Simulation summary

Task: estimate the PET-OMat-S (machine-learned potential) result for Cd3PSb in Pmm2, orthorhombic (-1% (001) biaxial strain).
Answer: energy relative to the unstrained structure 1.096 meV/atom and average of the two in-plane principal stresses (tension taken as positive) -0.634 GPa

Task: estimate the PET-OMat-S (machine-learned potential) result for MoWN2 in Pmma, orthorhombic (+1.2% (010) biaxial strain).
Answer: energy relative to the unstrained structure 6.582 meV/atom and average of the two in-plane principal stresses (tension taken as positive) 8.384 GPa

Task: estimate the PET-MAD-S 1.6 (machine-learned potential) result for SnSi11 in C222, orthorhombic ((001) in-plane biaxial strain of +1.5%, no out-of-plane cell relaxation).
Answer: energy relative to the unstrained structure 5.000 meV/atom and average of the two in-plane principal stresses (tension taken as positive) 3.154 GPa

Q: What does PET-MAD-S 1.6 (machine-learned potential) give for ε-elemental iron (+0.5% (0001) biaxial strain)?
A: The energy relative to the unstrained structure is 0.864 meV/atom and the average of the two in-plane principal stresses (tension taken as positive) is 2.792 GPa.

Q: What does PBE+D3 give for PbGeCS in P3m1, trigonal (-1.5% (0001) biaxial strain)?
A: The energy relative to the unstrained structure is 7.028 meV/atom and the average of the two in-plane principal stresses (tension taken as positive) is -3.665 GPa.

Q: What does MACE-MPA-0 (machine-learned potential) give for TaInSe2 in P-6m2 (+4.5% shear strain between [0001] and [1-100])?
A: The energy relative to the unstrained structure is 1.525 meV/atom and the shearing stress is 0.438 GPa.

Q: What does PET-OMat-S (machine-learned potential) give for In2Sc5N7 in R-3m, rhombohedral (+0.75% (0001) biaxial strain)?
A: The energy relative to the unstrained structure is 1.735 meV/atom and the average of the two in-plane principal stresses (tension taken as positive) is 3.067 GPa.

Q: What does Stillinger-Weber (force field) give for an ultrathin sheet of Mo3Se5S (ε_biax = +1.5% in plane)?
A: The energy relative to the unstrained structure is 5.593 meV/atom and the mean in-plane 2D stress (positive = tensile) is 1.857 N/m.

Task: estimate the RPBE result for NiTa3Si4 in Pm, monoclinic (-1.5% (001) biaxial strain).
Answer: energy relative to the unstrained structure 2.962 meV/atom and average of the two in-plane principal stresses (tension taken as positive) -2.285 GPa

Q: What does PET-OMat-S (machine-learned potential) give for In9MgLa2 in P-3m1, trigonal (+3% (0001) biaxial strain)?
A: The energy relative to the unstrained structure is 10.93 meV/atom and the average of the two in-plane principal stresses (tension taken as positive) is 1.990 GPa.

Task: estimate the DFT-LDA result for lithium hexafluoroaurate in R-3, rhombohedral (+0.8% (0001) biaxial strain).
Answer: energy relative to the unstrained structure 0.288 meV/atom and average of the two in-plane principal stresses (tension taken as positive) 0.523 GPa

Task: estimate the DFT (PBE) result for wurtzite magnesium sulphide in P63mc, hexagonal (-0.8% (0001) biaxial strain).
Answer: energy relative to the unstrained structure 0.978 meV/atom and average of the two in-plane principal stresses (tension taken as positive) -0.740 GPa

Q: What does SevenNet-l3i5 (machine-learned potential) give for Na2TaNbO6 in R3 (+1.5% uniaxial strain along [0001])?
A: The energy relative to the unstrained structure is 1.261 meV/atom and the uniaxial stress σ (positive in tension) is 2.173 GPa.

Task: estimate the MACE-MPA-0+D3(BJ) (machine-learned potential) result for Ge3Si3N8 in R3, rhombohedral (-2.4% (0001) biaxial strain).
Answer: energy relative to the unstrained structure 19.04 meV/atom and average of the two in-plane principal stresses (tension taken as positive) -12.34 GPa

Task: estimate the PET-MAD-S 1.6 (machine-learned potential) result for V in Im-3m (+1% biaxial strain in the (110) plane).
Answer: energy relative to the unstrained structure 0.770 meV/atom and average of the two in-plane principal stresses (tension taken as positive) 0.938 GPa

Task: estimate the EAM (force field) result for WMo3 in C2/m (-0.5% biaxial strain in the (010) plane).
Answer: energy relative to the unstrained structure 1.221 meV/atom and average of the two in-plane principal stresses (tension taken as positive) -2.504 GPa